Simulation summary

Al₃Ru₂ [I4/mmm], vacancy-mediated migration of Ca, Al-site substitutional–vacancy pair, vacancy also on the Al site by DFT (r2SCAN) → Bader charge of Ca (at the transition state) 1.07 e, magnetic moment of Ca (at the transition state) 0 μB, relaxation volume (at the transition state) 5.2 Å³, shortest Ca-Ru distance (at the transition state) 2.64 Å, shortest Ca-Al distance (at the transition state) 2.71 Å
MoC [P6̄m2], vacancy-mediated migration of Ca, Mo-site substitutional–vacancy pair, vacancy also on the Mo site by DFT (r2SCAN) → Bader charge of Ca (at the transition state) 1.26 e, magnetic moment of Ca (at the transition state) 0 μB, relaxation volume (at the transition state) 7.5 Å³, shortest Ca-C distance (at the transition state) 2.27 Å, shortest Ca-Mo distance (at the transition state) 2.84 Å
single Ca atom on unsupported 1H-phase MoSe₂ monolayer with one substitutional O at an upper-face Se site, where the adatom comes to rest after approaching the upper face by r2SCAN+rVV10 → Bader charge of Ca 1.55 e, Hirshfeld moment of Ca 0.00 μB, net spin moment 2 μB, shortest Ca-O distance 2.07 Å, shortest Ca-Se distance 2.87 Å, shortest Ca-Mo distance 3.32 Å
calcium interstitial in hydrogenated SiCN glass, 21 at.% hydrogen, in charge state 0, mean value across supercells by DFT (r2SCAN) (remark: the glass is a bond-switching model; the guest binds to a flaw of the glass in some cells) → Bader charge of Ca (at the start of migration) 1.57 e, net spin moment (at the start of migration) 0.0 μB, distance from Ca to its nearest atom (at the start of migration) 2.32 Å, strain energy of the glass (at the start of migration) 2.16 eV
AlSc [Pm3̄m], vacancy-mediated migration of Ca, Sc-site substitutional–vacancy pair, vacancy also on the Sc site by DFT (r2SCAN) → Bader charge of Ca (in the lowest state) 1.18 e, magnetic moment of Ca (in the lowest state) 0 μB, relaxation volume (in the lowest state) -1.5 Å³, shortest Ca-Al distance (in the lowest state) 3.00 Å, shortest Ca-Sc distance (in the lowest state) 3.31 Å
free-standing h-BN monolayer with one six-membered ring removed, plus one Ca adatom, at the relaxed adatom position by r2SCAN+rVV10 → Bader charge of Ca 1.55 e, Hirshfeld moment of Ca 0.00 μB, net spin moment 0.0 μB, shortest Ca-N distance 2.40 Å
interstitial Ca in amorphous Al₃O₃N, in charge state +2, mean value across supercells by DFT (r2SCAN) (remark: a learned potential made the glass) → Bader charge of Ca (at the transition state of migration) 1.48 e, net spin moment (at the transition state of migration) 0.0 μB, distance from Ca to its nearest atom (at the transition state of migration) 2.14 Å, strain energy of the glass (at the transition state of migration) 3.12 eV
β-Ga2O3 [C2/m], Ca on Ga's site next to a vacancy of O, charge -1, on the O site with 3 Ga at 1.84 to 1.94 Å and the Ga site with 6 O at 1.94 to 2.07 Å, atom: Ca with 5 O at 2.20 to 2.29 Å, part of the defect by DFT (r2SCAN) (remark: the vacancy's electrons may be shared out unevenly) → Bader charge of Ca (ground state) 1.53 e